crystal	case	theory	remark	result
decomposition of surface-bound CH3CH2C to surface-bound CH3CHC and hydrogen adatom on Rh(211)	-	harmonic transition-state theory on rev-vdW-DF2	this method missed its lab check on barriers	log10 k_fwd (s⁻¹) at 200 °C 7.7; log10 k_fwd (s⁻¹) at 300 °C 8.5; log10 k_fwd (s⁻¹) at 400 °C 9.2; base-10 logarithm of the per-site reverse rate constant in s⁻¹ at 300 °C and unit coverages 6.3
CuO_ads → Cu_ads + O_ads on the (111) surface of copper	-	harmonic transition-state theory on r2SCAN+rVV10//rev-vdW-DF2	the same calculation in rev-vdW-DF2 missed its lab check on barriers; the saddle has no imaginary mode on a rigid slab	log10 k_fwd (s⁻¹) at 200 °C 11.0; log10 k_fwd (s⁻¹) at 300 °C 11.2; log10 k_fwd (s⁻¹) at 400 °C 11.4; base-10 logarithm of the per-site reverse rate constant in s⁻¹ at 300 °C and unit coverages 10.7
the reaction SiHSiH* → 2 SiH* on Ru(10-11)	-	harmonic transition-state theory on r2SCAN+rVV10//rev-vdW-DF2	the same calculation in rev-vdW-DF2 missed its lab check on barriers; an adsorbate has partly split	log10 k_fwd (s⁻¹) at 200 °C 4.5; log10 k_fwd (s⁻¹) at 300 °C 5.9; log10 k_fwd (s⁻¹) at 400 °C 7.0
Ir(111) surface reaction step IrCl(CO)3(s) + Si(CH3)3(s) → Ir(CO)3(s) + SiCl(CH3)3(s), with (s) denoting an adsorbed surface species	-	harmonic transition-state theory on optB88-vdW//rev-vdW-DF2	the same calculation in rev-vdW-DF2 missed its lab check on barriers	200 °C forward rate constant per site at unit coverages, log10(k/s⁻¹) -1.1; 300 °C forward rate constant per site at unit coverages, log10(k/s⁻¹) 1.4; 400 °C forward rate constant per site at unit coverages, log10(k/s⁻¹) 3.1; base-10 logarithm of the per-site reverse rate constant in s⁻¹ at 300 °C and unit coverages 4.2
decomposition of surface-bound SiH4 to surface-bound SiH3 and hydrogen adatom on Mo(110)	-	harmonic transition-state theory on rev-vdW-DF2	this method missed its lab check on barriers; it probably has a faster way to split; no saddle was found on the path	log10 k_fwd (s⁻¹) at 200 °C 13.0; log10 k_fwd (s⁻¹) at 300 °C 13.1; log10 k_fwd (s⁻¹) at 400 °C 13.1; base-10 logarithm of the per-site reverse rate constant in s⁻¹ at 300 °C and unit coverages 9.5; log10 of the fraction of gas-phase collisions with the surface that lead to reaction at 300 °C 0.0
the reaction CH3CH(CH3)NCCHNC(CH)CH3* → CH3CH(CH3)NCCHNC(C)CH3* + H* on Al/Co-terminated CoAl(110)	-	harmonic transition-state theory on rev-vdW-DF2	this method missed its lab check on barriers; the program warned about an electronic state	log10 k_fwd (s⁻¹) at 200 °C 6.8; log10 k_fwd (s⁻¹) at 300 °C 8.0; log10 k_fwd (s⁻¹) at 400 °C 8.8
reaction cyclo[CH2CHCHCHCHCH]* → C6H6* + H* on Si-terminated TiSi(210) (axes b < c < a)	-	harmonic transition-state theory on RPBE//rev-vdW-DF2	-	log10 k_fwd (s⁻¹) at 200 °C 13.0; log10 k_fwd (s⁻¹) at 300 °C 13.1; log10 k_fwd (s⁻¹) at 400 °C 13.1; base-10 logarithm of the per-site reverse rate constant in s⁻¹ at 300 °C and unit coverages 2.9
reaction Mo((CH3)3CNH2)((CH3)3CN)N* → Mo((CH3)3CN)N* + (CH3)3CNH2* on Mo/N-terminated β-Mo2N(001)	-	harmonic transition-state theory on rev-vdW-DF2	this method missed its lab check on barriers	log10 k_fwd (s⁻¹) at 200 °C 3.0; log10 k_fwd (s⁻¹) at 300 °C 4.9; log10 k_fwd (s⁻¹) at 400 °C 6.3
MoSi2(10-11) surface reaction CH3C(CH)(CH3)N* → CH3C(CH)CH3* + N* (hexagonal crystal structure, Si-terminated slab)	-	harmonic transition-state theory on RPBE//rev-vdW-DF2	-	log10 k_fwd (s⁻¹) at 200 °C 6.0; log10 k_fwd (s⁻¹) at 300 °C 7.4; log10 k_fwd (s⁻¹) at 400 °C 8.4; base-10 logarithm of the per-site reverse rate constant in s⁻¹ at 300 °C and unit coverages 7.6
Ti(NH2)Br4(a) → Ti(NH)Br4(a) + H(a) on TiN(100)-N/Ti	-	harmonic transition-state theory on rev-vdW-DF2	this method missed its lab check on barriers	log10 k_fwd (s⁻¹) at 200 °C 0.8; log10 k_fwd (s⁻¹) at 300 °C 2.9; log10 k_fwd (s⁻¹) at 400 °C 4.4; base-10 logarithm of the per-site reverse rate constant in s⁻¹ at 300 °C and unit coverages 8.4
cleavage of hydrogen from surface-bound CH2NH2, with CHNH2 and H both staying adsorbed, on NiSi2(111) terminated by silicon	-	harmonic transition-state theory on RPBE//rev-vdW-DF2	-	log10 k_fwd (s⁻¹) at 200 °C -0.3; log10 k_fwd (s⁻¹) at 300 °C 2.0; log10 k_fwd (s⁻¹) at 400 °C 3.7; base-10 logarithm of the per-site reverse rate constant in s⁻¹ at 300 °C and unit coverages 7.4
the reaction Al(C2H5)Cl* → Al(C2H5)* + Cl* on Al/Ir-terminated IrAl(110)	-	harmonic transition-state theory on RPBE//rev-vdW-DF2	-	log10 k_fwd (s⁻¹) at 200 °C 10.4; log10 k_fwd (s⁻¹) at 300 °C 10.8; log10 k_fwd (s⁻¹) at 400 °C 11.1; base-10 logarithm of the per-site reverse rate constant in s⁻¹ at 300 °C and unit coverages 11.4
dissociation of adsorbed Al(CH3)2Cl into adsorbed Al(CH3)2 and Cl on Al/Ni-terminated NiAl(110) with 12.8 preadsorbed Al atoms per nm²	0.94 nm² surface supercell	harmonic transition-state theory on r2SCAN+rVV10//rev-vdW-DF2	the same calculation in rev-vdW-DF2 missed its lab check on clean surfaces' barriers; may be too fast, as any rise to the separated fragments isn't counted; further bonds break past the saddle	log10 k_fwd (s⁻¹) at 200 °C 8.8; log10 k_fwd (s⁻¹) at 300 °C 9.4; log10 k_fwd (s⁻¹) at 400 °C 9.9; log10 of the fraction of gas-phase collisions with the surface that lead to reaction at 300 °C 0.0
decomposition of adsorbed Al(CH3CH(CH2)CH3)Br to adsorbed AlBr and CH3CH(CH2)CH3 on the Al/Sc termination of Al3Sc(111)	-	harmonic transition-state theory on r2SCAN+rVV10//rev-vdW-DF2	the same calculation in rev-vdW-DF2 missed its lab check on barriers	log10 k_fwd (s⁻¹) at 200 °C -0.1; log10 k_fwd (s⁻¹) at 300 °C 2.1; log10 k_fwd (s⁻¹) at 400 °C 3.7; base-10 logarithm of the per-site reverse rate constant in s⁻¹ at 300 °C and unit coverages 5.1
elementary step CH3N(CH3)CH2CH* + * → N(CH3)2* + CH2CH* on Si-terminated CoSi2(111)	-	harmonic transition-state theory on r2SCAN+rVV10//rev-vdW-DF2	the same calculation in rev-vdW-DF2 missed its lab check on barriers; no saddle was found on the path	log10 k_fwd (s⁻¹) at 200 °C 6.3; log10 k_fwd (s⁻¹) at 300 °C 8.0; log10 k_fwd (s⁻¹) at 400 °C 9.3; base-10 logarithm of the per-site reverse rate constant in s⁻¹ at 300 °C and unit coverages 6.5
elementary step SiH2CH3* + * → CH3* + SiH2* on Si-terminated Mo3Si(110)	-	harmonic transition-state theory on RPBE//rev-vdW-DF2	-	log10 k_fwd (s⁻¹) at 200 °C 1.0; log10 k_fwd (s⁻¹) at 300 °C 3.0; log10 k_fwd (s⁻¹) at 400 °C 4.4; base-10 logarithm of the per-site reverse rate constant in s⁻¹ at 300 °C and unit coverages 4.9
reaction Ta((CH3)3CN)(N(CH3)2)* → Ta(N(CH3)2)* + (CH3)3CN* on N-terminated ε-TaN(10-11)	-	harmonic transition-state theory on r2SCAN+rVV10//rev-vdW-DF2	the same calculation in rev-vdW-DF2 missed its lab check on barriers; the saddle has no imaginary mode on a rigid slab	log10 k_fwd (s⁻¹) at 200 °C 2.7; log10 k_fwd (s⁻¹) at 300 °C 4.6; log10 k_fwd (s⁻¹) at 400 °C 5.9; base-10 logarithm of the per-site reverse rate constant in s⁻¹ at 300 °C and unit coverages 5.4
decomposition of surface-bound CH3CHOH to surface-bound CH2CHOH and hydrogen adatom on W(110)	-	harmonic transition-state theory on r2SCAN+rVV10//rev-vdW-DF2	the same calculation in rev-vdW-DF2 missed its lab check on barriers	log10 k_fwd (s⁻¹) at 200 °C 10.6; log10 k_fwd (s⁻¹) at 300 °C 11.0; log10 k_fwd (s⁻¹) at 400 °C 11.2; base-10 logarithm of the per-site reverse rate constant in s⁻¹ at 300 °C and unit coverages 3.0
the reaction C2H2* → 2 CH* on Co/Si-terminated CoSi(100)	-	harmonic transition-state theory on RPBE//rev-vdW-DF2	-	log10 k_fwd (s⁻¹) at 200 °C -1.9; log10 k_fwd (s⁻¹) at 300 °C 0.8; log10 k_fwd (s⁻¹) at 400 °C 2.6; base-10 logarithm of the per-site reverse rate constant in s⁻¹ at 300 °C and unit coverages 2.4; log10 of the fraction of gas-phase collisions with the surface that lead to reaction at 300 °C -5.3
SiHN(C(CH3)(NCH3))(CH3)* → Me-amd* + SiH* on the Ni(111) surface	Me-amd: N,N'-dimethylacetamidinate	harmonic transition-state theory on RPBE//rev-vdW-DF2	-	log10 k_fwd (s⁻¹) at 200 °C 11.0; log10 k_fwd (s⁻¹) at 300 °C 11.3; log10 k_fwd (s⁻¹) at 400 °C 11.6; base-10 logarithm of the per-site reverse rate constant in s⁻¹ at 300 °C and unit coverages 10.5
elementary step CHOH* → CH* + OH* on NiSi(111) with mixed Ni/Si termination	-	harmonic transition-state theory on r2SCAN+rVV10//rev-vdW-DF2	the same calculation in rev-vdW-DF2 missed its lab check on barriers	log10 k_fwd (s⁻¹) at 200 °C 12.4; log10 k_fwd (s⁻¹) at 300 °C 12.6; log10 k_fwd (s⁻¹) at 400 °C 12.7; base-10 logarithm of the per-site reverse rate constant in s⁻¹ at 300 °C and unit coverages -4.6
the reaction SiI2OCH(CH3)2* → CH3CH(CH3)O* + SiI2* on Si-terminated C54-TiSi2(111)	-	harmonic transition-state theory on r2SCAN+rVV10//rev-vdW-DF2	the same calculation in rev-vdW-DF2 missed its lab check on barriers	log10 k_fwd (s⁻¹) at 200 °C 7.0; log10 k_fwd (s⁻¹) at 300 °C 8.0; log10 k_fwd (s⁻¹) at 400 °C 8.8; base-10 logarithm of the per-site reverse rate constant in s⁻¹ at 300 °C and unit coverages 10.0
reaction Al(acac)(CH3)* → Al(acac)* + CH3* on Al-terminated RuAl(100)	acac: acetylacetonate	harmonic transition-state theory on r2SCAN+rVV10//rev-vdW-DF2	the same calculation in rev-vdW-DF2 missed its lab check on barriers	log10 k_fwd (s⁻¹) at 200 °C -6.1; log10 k_fwd (s⁻¹) at 300 °C -2.8; log10 k_fwd (s⁻¹) at 400 °C -0.5; base-10 logarithm of the per-site reverse rate constant in s⁻¹ at 300 °C and unit coverages 6.7
H* + TaHF4* → H2* + TaF4* on Al-terminated Al3Ta(110)	-	harmonic transition-state theory on r2SCAN+rVV10//rev-vdW-DF2	the same calculation in rev-vdW-DF2 missed its lab check on barriers	200 °C forward rate constant per site at unit coverages, log10(k/s⁻¹) 5.7; 300 °C forward rate constant per site at unit coverages, log10(k/s⁻¹) 7.0; 400 °C forward rate constant per site at unit coverages, log10(k/s⁻¹) 7.9; base-10 logarithm of the per-site reverse rate constant in s⁻¹ at 300 °C and unit coverages 5.0